Computed values

1. H atom transfer from adsorbed AlHI2 to the Al-terminated Al3Ti(110) surface, leaving AlI2*: rev-vdW-DF2 Al-H bond length in the transition state (breaking bond) 2.86 Å, absolute value of the transition-state imaginary frequency, frozen slab 478 cm^-1, transition-state net Bader charge of the adsorbate -1.41 e, zero-point energy correction to the forward activation energy -0.07 eV
2. the reaction AlH(CH3)2Cl* → Al(CH3)2Cl* + H* on Al-terminated RuAl(100): rev-vdW-DF2 Al-H bond length in the transition state (breaking bond) 3.22 Å, absolute value of the transition-state imaginary frequency, frozen slab 137 cm^-1, transition-state net Bader charge of the adsorbate -1.14 e, zero-point energy correction to the forward activation energy -0.08 eV
3. elementary step AlH2Br* + * → AlHBr* + H* on Mo(110): rev-vdW-DF2 Al-H bond length in the transition state (breaking bond) 1.90 Å, absolute value of the transition-state imaginary frequency, frozen slab 73 cm^-1, transition-state net Bader charge of the adsorbate -0.29 e, zero-point energy correction to the forward activation energy -0.03 eV
4. reaction AlH2(acac)* → AlH(acac)* + H* on Cu(111), acac: acetylacetonate: rev-vdW-DF2 (remark: the saddle is mainly another motion than the bond's breaking; further bonds break past the saddle) Al-H bond length in the transition state (breaking bond) 2.14 Å, absolute value of the transition-state imaginary frequency, frozen slab 450 cm^-1, transition-state net Bader charge of the adsorbate 0.40 e, zero-point energy correction to the forward activation energy -0.08 eV